[LDA] tetragonal ordered FeS₀.₅Se₀.₅ [P4mm], 2D form, layer count 5 (remark: doubtful): work function φ = 5.05 eV
[PBE] orthorhombic CoTiSi(100) [Pnma], film thickness 9.2 Å: work function φ = 4.80 eV
[r2SCAN] hexagonal Hg₃Li(0001) [P6₃/mmc], film thickness 7.2 Å: work function φ = 3.93 eV
[PBE] monoclinic PdCo(100) [C2/m], film thickness 8.7 Å: work function φ = 4.90 eV
[PBE+D3(BJ)] SnPbGe2 [R3m], (11-20) surface, 6.7 Å film: work function φ = 4.65 eV
[WC] orthorhombic WNbTaC₃(010) [Imm2], film thickness 8.9 Å: work function φ = 3.80 eV
[PBEsol] rhombohedral CrAgSe₂(112̄0) [R3m], film thickness 5.6 Å: work function φ = 5.12 eV
[PBEsol] HfSe2, Br substituting for Se in a sheet, 12.5% Br (remark: doubtful): work function φ = 4.97 eV
[PBEsol] La3Sc [Imm2], (100) surface, 3.6 Å film: work function φ = 2.74 eV
[PBEsol] Sn2Ge2Te5Se3, sheet (remark: doubtful): work function φ = 5.03 eV
[PBE] CaMn5S6 [C2/m], (100) surface, 11.1 Å film (remark: not the ground state): work function φ = 4.55 eV
[PBE] hexagonal ReB₂(101̄0), film thickness 10.0 Å: work function φ = 4.63 eV
[PW91] monoclinic ZrHfCo₄Si₄(010) [C2/m], film thickness 7.5 Å: work function φ = 4.55 eV
[PBE] YAlSi [Cmcm], (110) surface, 14.8 Å film: work function φ = 4.01 eV
[PBEsol] orthorhombic W₂Nb(100) [Fmmm], film thickness 4.8 Å: work function φ = 3.51 eV
[LDA] rock-salt TiN(110), film thickness 8.9 Å: work function φ = 3.47 eV [observed: TiN (Fm-3m): work function = 4.7 eV]
[PW91] PtNiSiGe [P21], (100) surface, 10.8 Å film: work function φ = 4.69 eV
[r2SCAN] hcp Pd [P63/mmc], (10-10) surface, 14.4 Å film: work function φ = 5.20 eV [observed: Pd (Fm-3m): work function = 5.12 eV (given as minus the chemical potential of the bulk metal)]
[PBE] orthorhombic NbTa₂C₃(001) [Immm], film thickness 14.2 Å: work function φ = 4.11 eV
[rSCAN] NaTl-type CdLi(111), film thickness 7.6 Å: work function φ = 4.21 eV
[PBEsol] tetragonal Hf₃Ge₂(100) [P4/mbm], film thickness 3.5 Å: work function φ = 3.98 eV
[PBE] GeAlAsSe [P4/mmm], (110) surface, 11.0 Å film: work function φ = 4.26 eV
[r2SCAN] HfSi, film, in (100) orientation,, roughly 10 Å in thickness, outermost Hf sites occupied by Ti: work function φ = 3.07 eV
[WC] rhombohedral ordered In₀.₅Ga₀.₅Bi(112̄0) [R3̄m], film thickness 6.4 Å: work function φ = 3.95 eV
[PBEsol] CoNiSi2 [Pmc21], (010) surface, 17.3 Å film: work function φ = 4.25 eV
[PBE] monoclinic MnKS₂(001) [C2/c], film thickness 7.3 Å: work function φ = 4.51 eV
[PBEsol] tetragonal Ni₂LuB₂C(100) [I4/mmm], film thickness 5.1 Å: work function φ = 4.34 eV
[r2SCAN] hexagonal MoVN₂(112̄0) [P6̄m2], film thickness 5.6 Å: work function φ = 3.88 eV
[LDA] NaCl-type CdTe(110), film thickness 6.4 Å: work function φ = 5.08 eV [observed: CdTe (F-43m): work function = 5.7 eV (p-type)]
[PBEsol] AgAl [P-6m2], (11-20) surface, 4.4 Å film: work function φ = 4.47 eV
[PBE] Hf3TiC2N2 [P4mm], (110) surface, 11.4 Å film: work function φ = 3.01 eV
[PW91] C, F at a substitutional site in a sheet, site fraction 1/32 (remark: doubtful): work function φ = 4.88 eV